First-principles data

Compound, Symmetry, System, Theory, Result
tetragonal BaO2, I4/mmm, -, GLLB-SC, theoretical smallest direct gap 5.508 eV
Pt3Al7, Im-3m, -1% biaxial strain in the (110) plane, LDA, "mean in-plane stress, positive in tension -1.966 GPa"
In3Al3N5P, P3m1, "+1.5% biaxial strain in the (0001) plane, other dimensions held", r2SCAN, theoretical band gap 0.00 eV
Sn2Si6C7Ge, P3m1, +1.6% biaxial strain in the (0001) plane, PBE, "density of states within about 0.4 eV of the Fermi level 0.093 states/eV per atom; mean in-plane stress, positive in tension 4.789 GPa"